1. gaseous W(PF3)3, name: tris(trifluorophosphine)tungsten: binary-encounter-Bethe (BEB) theory on G0W0 levels//ωB97X-D3(BJ) (remark: not checked against measurements) total electron ionization cross section at 10 eV 0.639 Å², total electron ionization cross section at 12 eV 1.60 Å², total electron ionization cross section at 15 eV 3.09 Å², total electron ionization cross section at 20 eV 6.82 Å², total electron ionization cross section at 30 eV 14.0 Å², total electron ionization cross section at 50 eV 21.1 Å²
2. gaseous Hf(SMe)4, name: tetrakis(methanethiolato)hafnium: binary-encounter-Bethe (BEB) theory on G0W0 levels//ωB97X-D3(BJ) (remark: not checked against measurements) total electron ionization cross section at 10 eV 0.645 Å², total electron ionization cross section at 12 eV 3.34 Å², total electron ionization cross section at 15 eV 7.94 Å², total electron ionization cross section at 20 eV 16.0 Å², total electron ionization cross section at 30 eV 26.4 Å², total electron ionization cross section at 50 eV 33.4 Å²
3. gaseous AlCpCl2, name: dichloro(cyclopentadienyl)aluminium: binary-encounter-Bethe (BEB) theory on G0W0 levels//ωB97X-D3(BJ) (remark: not checked against measurements) total electron ionization cross section at 10 eV 0.0578 Å², total electron ionization cross section at 12 eV 0.829 Å², total electron ionization cross section at 15 eV 3.38 Å², total electron ionization cross section at 20 eV 8.23 Å², total electron ionization cross section at 30 eV 15.0 Å², total electron ionization cross section at 50 eV 20.2 Å²
4. gaseous WClBr4, name: tetrabromochlorotungsten: binary-encounter-Bethe (BEB) theory on G0W0 levels//ωB97X-D3(BJ) (remark: not checked against measurements) total electron ionization cross section at 10 eV 0.144 Å², total electron ionization cross section at 12 eV 1.63 Å², total electron ionization cross section at 15 eV 5.73 Å², total electron ionization cross section at 20 eV 12.4 Å², total electron ionization cross section at 30 eV 20.3 Å², total electron ionization cross section at 50 eV 25.4 Å²
5. gaseous SbCl3(NMe3), name: trichloro(trimethylamine)antimony: binary-encounter-Bethe (BEB) theory on G0W0 levels//ωB97X-D3(BJ) (remark: not checked against measurements) total electron ionization cross section at 10 eV 0.108 Å², total electron ionization cross section at 12 eV 1.03 Å², total electron ionization cross section at 15 eV 4.25 Å², total electron ionization cross section at 20 eV 10.5 Å², total electron ionization cross section at 30 eV 19.0 Å², total electron ionization cross section at 50 eV 25.6 Å²
6. gaseous Ni(EtCp)H, name: (ethylcyclopentadienyl)hydridonickel: binary-encounter-Bethe (BEB) theory on G0W0 levels//ωB97X-D3(BJ) (remark: not checked against measurements) total electron ionization cross section at 10 eV 0.389 Å², total electron ionization cross section at 12 eV 1.26 Å², total electron ionization cross section at 15 eV 3.28 Å², total electron ionization cross section at 20 eV 7.38 Å², total electron ionization cross section at 30 eV 13.6 Å², total electron ionization cross section at 50 eV 19.1 Å²
7. gaseous GeBrI3, name: bromotriiodogermane: binary-encounter-Bethe (BEB) theory on G0W0 levels//ωB97X-D3(BJ) (remark: not checked against measurements) total electron ionization cross section at 10 eV 0.0367 Å², total electron ionization cross section at 12 eV 2.34 Å², total electron ionization cross section at 15 eV 7.02 Å², total electron ionization cross section at 20 eV 13.2 Å², total electron ionization cross section at 30 eV 20.2 Å², total electron ionization cross section at 50 eV 23.9 Å²
8. gaseous Hf(NMe2)3(SMe), name: tris(dimethylamido)(methanethiolato)hafnium: binary-encounter-Bethe (BEB) theory on G0W0 levels//ωB97X-D3(BJ) (remark: not checked against measurements) total electron ionization cross section at 10 eV 1.41 Å², total electron ionization cross section at 12 eV 3.51 Å², total electron ionization cross section at 15 eV 7.63 Å², total electron ionization cross section at 20 eV 16.3 Å², total electron ionization cross section at 30 eV 28.2 Å², total electron ionization cross section at 50 eV 37.4 Å²
9. gaseous SiCl3(dmae), name: trichloro(2-dimethylaminoethoxy)silane: binary-encounter-Bethe (BEB) theory on G0W0 levels//ωB97X-D3(BJ) (remark: not checked against measurements) total electron ionization cross section at 10 eV 0.134 Å², total electron ionization cross section at 12 eV 0.563 Å², total electron ionization cross section at 15 eV 3.29 Å², total electron ionization cross section at 20 eV 9.58 Å², total electron ionization cross section at 30 eV 18.8 Å², total electron ionization cross section at 50 eV 26.4 Å²
10. gaseous MgCpBr, name: bromo(cyclopentadienyl)magnesium: binary-encounter-Bethe (BEB) theory on G0W0 levels//ωB97X-D3(BJ) (remark: not checked against measurements) total electron ionization cross section at 10 eV 0.217 Å², total electron ionization cross section at 12 eV 1.58 Å², total electron ionization cross section at 15 eV 4.14 Å², total electron ionization cross section at 20 eV 8.39 Å², total electron ionization cross section at 30 eV 14.1 Å², total electron ionization cross section at 50 eV 18.1 Å²
11. gaseous Mg(OiPr)2, name: diisopropoxomagnesium: binary-encounter-Bethe (BEB) theory on Hartree-Fock orbitals with an ωB97M-V threshold (remark: not checked against measurements) total electron ionization cross section at 10 eV 0.156 Å², total electron ionization cross section at 12 eV 0.816 Å², total electron ionization cross section at 15 eV 2.54 Å², total electron ionization cross section at 20 eV 7.19 Å², total electron ionization cross section at 30 eV 14.2 Å², total electron ionization cross section at 50 eV 20.3 Å²
12. gaseous GeMe3(OMe), name: methoxytrimethylgermane: binary-encounter-Bethe (BEB) theory on G0W0 levels//ωB97X-D3(BJ) (remark: not checked against measurements) total electron ionization cross section at 10 eV 0.0218 Å², total electron ionization cross section at 12 eV 0.542 Å², total electron ionization cross section at 15 eV 2.08 Å², total electron ionization cross section at 20 eV 6.27 Å², total electron ionization cross section at 30 eV 12.2 Å², total electron ionization cross section at 50 eV 17.0 Å²
13. gaseous WF2(OH), name: difluoro(hydroxo)tungsten: binary-encounter-Bethe (BEB) theory on Hartree-Fock orbitals with an ωB97M-V threshold (remark: not checked against measurements; a ground state's spin is unsure) total electron ionization cross section at 10 eV 0.0924 Å², total electron ionization cross section at 12 eV 0.342 Å², total electron ionization cross section at 15 eV 0.798 Å², total electron ionization cross section at 20 eV 2.00 Å²
14. gaseous LuOCl, name: chlorooxolutetium: binary-encounter-Bethe (BEB) theory on G0W0 levels//ωB97X-D3(BJ) (remark: not checked against measurements) total electron ionization cross section at 10 eV 0.0786 Å², total electron ionization cross section at 12 eV 0.774 Å², total electron ionization cross section at 15 eV 2.42 Å², total electron ionization cross section at 20 eV 4.67 Å², total electron ionization cross section at 30 eV 7.48 Å², total electron ionization cross section at 50 eV 9.82 Å²
15. gaseous ZnH(OMe), name: hydrido(methoxo)zinc: binary-encounter-Bethe (BEB) theory on G0W0 levels//ωB97X-D3(BJ) (remark: not checked against measurements) total electron ionization cross section at 10 eV 0.000957 Å², total electron ionization cross section at 12 eV 0.316 Å², total electron ionization cross section at 15 eV 1.08 Å², total electron ionization cross section at 20 eV 2.71 Å², total electron ionization cross section at 30 eV 5.18 Å², total electron ionization cross section at 50 eV 7.44 Å²
16. gaseous MoO2(NEtMe), name: (ethylmethylamido)dioxomolybdenum: binary-encounter-Bethe (BEB) theory on G0W0 levels//ωB97X-D3(BJ) (remark: not checked against measurements) total electron ionization cross section at 10 eV 0.135 Å², total electron ionization cross section at 12 eV 0.684 Å², total electron ionization cross section at 15 eV 2.45 Å², total electron ionization cross section at 20 eV 6.42 Å², total electron ionization cross section at 30 eV 12.3 Å², total electron ionization cross section at 50 eV 17.4 Å²